Within DFT-PBE, Li2F (space group P-3m1) (+1.6% uniaxial strain along [11-20]) is found to have a cell volume per atom of 12.4 Å^3/atom.

RuCoSi₂ (space group No. 4) was studied in DFT-PBE, where its cell volume per atom equals 12.3 Å^3/atom.

NaLiTaNbO6 (space group R3) (+1.5% biaxial strain in the (0001) plane, other dimensions held) was studied in DFT-PBEsol, where its effective mass of electrons equals 0.99 m_e.

Within DFT-PBE, simple cubic Ge is found to have an elastic constant C44 of 11.39 GPa.